DFT results

Crystal, Space group, System, Method, Remark, Result, expt.
wurtzite magnesium sulfide, -, wurtzite-type initial configuration, vdW-DF-cx, doubtful: it includes the strain energy of another functional's geometry, ΔE relative to P3m1 -6.41 meV per atom, -
hexagonal CsPo, No. 194, -, PBEsol, -, ΔHf -0.7 eV atom⁻¹, -
tetragonal LaSiBi₂, No. 123, cell parameters taken from LaGeBi₂, r2SCAN, -, Voigt–Reuss–Hill shear modulus 20.32 GPa; VRH-averaged elastic modulus E 54.34 GPa; elastic tensor component C11 80.78 GPa; elastic tensor component C12 48.63 GPa; elastic tensor component C13 46.02 GPa; elastic tensor component C33 63.31 GPa, -
Zn2SnSe4, I-4, -, PBEsol, -, harmonic mean of the directional hole effective masses 0.207 m0, -
Zr6AuSn, Pm-3, -, WC, -, mean atomic volume 21 Å3/atom, -
trigonal AuPd₂InSn₄, No. 164, -, PBEsol, -, mean atomic volume 22 Å3/atom, -
CuInOTe, P4/nmm, -, PBEsol, -, density of electronic states g(E) within roughly 0.2 eV on either side of the Fermi level 0.325 states/eV per atom, -
monoclinic Hg₃HfSe₂Br₆, No. 14, -, AM05, -, calculated bandgap 2.1 eV, -
Hf2PtS2Se4, Cm, -2% uniaxial strain along [001], r2SCAN+D3(BJ), -, d_max from Se to its first coordination shell 2.713 Å; average Poisson strain 0.762 %, -
monoclinic MoIrNi, No. 11, "(001)-plane biaxial strain: -1.5%, cell clamped out of plane", SevenNet-l3i5 (machine-learned potential), doubtful: it relaxed to a cell whose proportions differ from the given one's by over 8%, strain energy 11.76 meV per atom; avg. in-plane stress (+ = tension) -9.622 GPa, -
rhombohedral CaAl₂ZrO₆, No. 155, -, PBEsol, -, ΔHf -3.1 eV atom⁻¹, -
cubic MoPd₃, No. 221, -, PBEsol, -, crystallographic density Dx 11.70 g/cc; nearest-neighbor distance averaged over all atoms 2.752 Å; a 3.891 Å; ⟨d⟩ from the Mo site to its 12 NNs 2.752 Å, -
NbTiN, P4/nmm, on the lattice of NbCrN, PBEsol, doubtful, elastic tensor component C33 287.1 GPa, -
rhombohedral RbPrS₂, No. 166, -, PBEsol, -, net magnetic moment μ 0.5 μB/atom, -
In5Ga3Te4Se4, P3m1, -0.5% biaxial strain in the (0001) plane, r2SCAN+D3(BJ), -, mean atomic volume 30 Å3/atom, -
tetragonal Ga₃PAs₂, No. 119, -, HSE06, -, ΔHf -0.5 eV atom⁻¹, -
LaNi4Co, Cmmm, -, r2SCAN, -, net magnetic moment μ 0.5 μB/atom, -
HgZn4S3Se2, Imm2, -, PET-OMat-S (machine-learned potential), -, ΔHf -0.6 eV atom⁻¹, -
monoclinic Ba₃Bi₂P₄, No. 15, -, B1WC, -, calculated bandgap 1.0 eV, -
trigonal HfSnS₄, No. 164, cell parameters taken from HfTiS₄, GW (G₀W₀@PBEsol), -, calculated bandgap 1.5 eV, -
tetragonal triiron boride, No. 121, (100) plane strained biaxially by -1.2%, PBEsol, -, c 4.095 Å; crystallographic density Dx 8.154 g/cc; nearest-neighbor distance averaged over all atoms 2.101 Å; shortest Fe–X distance (X in the first shell) 2.085 Å; d_max from Fe to its first coordination shell 2.778 Å; ε⊥ (normal to the (100) plane) 1.080 %, "unstrained Fe3B (tetragonal, I-4): density 7.3 g/cm³"
orthorhombic Hf₂ZnAl, No. 38, -, MACE-MPA-0 (machine-learned potential), -, mean atomic volume 18 Å3/atom, -
B19 TiAu, -, "under uniaxial strain of +1.5% in the [010] direction, other dimensions fixed", PET-OMat-S (machine-learned potential), -, "strain energy 1.619 meV per atom; uniaxial stress (+ tensile, − compressive) 2.049 GPa", -
delta-Al₃Ni₂, -, shear strain of +3% between the [11̄00] and [112̄0] directions, r2SCAN-L, -, density of electronic states g(E) within roughly 0.2 eV on either side of the Fermi level 0.254 states/eV per atom, -